amorphous In-Ga-Zn oxide (In:Ga:Zn = 1:2:1), Zn atom (bonded to 4 O; to 5 O without the defect; 3.72 Å from the defect) at interstitial H (charge -1; as H on metal; nearest metals Zn at 1.7 Å, Ga at 1.9 Å, Zn at 2.4 Å, Ga at 2.5 Å and In at 3.4 Å)
functional: r²SCAN
remark: such values missed their lab check; a learned potential made the glass; usually not the lowest form at this charge
⁶⁷Zn quadrupole coupling constant (C_Q): -22.3 MHz
η (EFG): 0.34